Task: estimate the PBEsol result for CuSbAs2 in I-42d.
Answer: elastic constant C33 94.64 GPa, elastic constant C44 33.40 GPa, Poisson's ratio (Hill average) 0.328, longitudinal speed of sound in a polycrystal 4.220 km/s, transverse speed of sound in a polycrystal 2.137 km/s and elastic Debye temperature 247.8 K